## Co4Ni4AsP3 (I4mm), under an applied pressure of 10 GPa
WC results
density of states within about 0.4 eV of the Fermi energy: 0.382 states/eV per atom

## Ti4Si3GeTe4 (I-42m)
DFT (PBEsol) results
remark: doubtful: the average over energy may be far from the value at the Fermi level itself, and can even change the other way
density of states within about 0.4 eV of the Fermi energy: 0.337 states/eV per atom

## In3Al3N5Sb (Cm)
hybrid DFT (HSE06) results
density of states within about 0.4 eV of the Fermi energy: 0.082 states/eV per atom

## Pt5S3Se5Te2 (P3m1), biaxially strained by -2% in the (0001) plane
DFT-LDA results
density of states within about 0.4 eV of the Fermi energy: 0.290 states/eV per atom

## Ir (Cmcm)
vdW-DF-C09 results
density of states within about 0.4 eV of the Fermi energy: 1.207 states/eV per atom

## ZrRh2Ga (Immm)
DFT (PBEsol) results
density of states within about 0.4 eV of the Fermi energy: 0.314 states/eV per atom
highest zone-center phonon frequency of the computed cell: 226.4 cm-1

## SrCaIn2Sn8 (C2/m)
optB88-vdW results
density of states within about 0.4 eV of the Fermi energy: 0.442 states/eV per atom

## Co3NiCu8 (P-3m1)
DFT-LDA results
density of states within about 0.4 eV of the Fermi energy: 0.819 states/eV per atom
near-E_F spin polarization: -51.59 %
largest local magnetic moment (spin contribution): 1.552 Bohr magnetons

## Zr5NbC2N4 (P-6m2)
DFT-LDA results
density of states within about 0.4 eV of the Fermi energy: 0.258 states/eV per atom

## Nb2VWAl2 (C2/m)
SCAN results
density of states within about 0.4 eV of the Fermi energy: 0.729 states/eV per atom

## GeCSi6 (Pm)
rVV10 results
density of states within about 0.4 eV of the Fermi energy: 0.096 states/eV per atom

## IrRhPt4Al4 (C2/m)
rev-vdW-DF2 results
density of states within about 0.4 eV of the Fermi energy: 0.239 states/eV per atom

## ScBiSe (P4/nmm)
SCAN results
density of states within about 0.4 eV of the Fermi energy: 0.478 states/eV per atom

## Hf4Al2Si3Ge (Cm)
DFT (r2SCAN) results
density of states within about 0.4 eV of the Fermi energy: 0.381 states/eV per atom
highest zone-center phonon frequency of the computed cell: 440.7 cm-1
energy of mixing ΔE_mix (reference states: Hf2AlSi2 and Hf2AlGe2, both in space group Immm): 3.953 meV/atom

## Hf2TiPt9 (P-3m1), under biaxial strain of -2.25% in the (0001) plane, other dimensions fixed
r2SCAN+rVV10 results
density of states within about 0.4 eV of the Fermi energy: 0.385 states/eV per atom
E(ε) − E(0): 33.55 meV/atom
direction-averaged in-plane stress σ_ip (positive for tension): -16.33 GPa

## V2Pt2S6TeSe (Cm)
r2SCAN+D3(BJ) results
density of states within about 0.4 eV of the Fermi energy: 0.212 states/eV per atom
near-E_F spin polarization: 53.94 %
largest local magnetic moment (spin contribution): 1.217 Bohr magnetons

## CuAg3In2 (P1)
r2SCAN+rVV10 results
density of states within about 0.4 eV of the Fermi energy: 0.267 states/eV per atom
energy of mixing ΔE_mix (reference states: Ag2In and Cu2In, both in space group C2/c): 36.33 meV/atom

## NbVF6 (I4/mmm)
AM05 results
density of states within about 0.4 eV of the Fermi energy: 0.529 states/eV per atom
largest local magnetic moment (spin contribution): 2.269 Bohr magnetons

## TiPO4 (Cmcm)
SOGGA11 results
remark: doubtful
density of states within about 0.4 eV of the Fermi energy: 0.446 states/eV per atom

## La4Se3O (Pm-3m)
DFT-LDA results
density of states within about 0.4 eV of the Fermi energy: 0.528 states/eV per atom
shear modulus (VRH average): 44.46 GPa
E_VRH: 114.6 GPa
highest zone-center phonon frequency of the computed cell: 224.0 cm-1
Poisson's ratio ν_H in the Hill approximation: 0.288
polycrystalline longitudinal sound velocity: 4.682 km s⁻¹

## Ca3TaO4 (P2/c)
DFT (r2SCAN) results
density of states within about 0.4 eV of the Fermi energy: 0.140 states/eV per atom

## TiMo3S5Se3 (P3m1), on the lattice of TiSn3S5Se3
optPBE-vdW results
density of states within about 0.4 eV of the Fermi energy: 0.791 states/eV per atom
near-E_F spin polarization: 31.53 %
largest local magnetic moment (spin contribution): 1.809 Bohr magnetons

## Zr2C (Fd-3m), keeping the Ti2C lattice
DFT (PBEsol) results
density of states within about 0.4 eV of the Fermi energy: 0.615 states/eV per atom

## Hf2Zr3TiN6 (P-62m)
SCAN results
density of states within about 0.4 eV of the Fermi energy: 0.290 states/eV per atom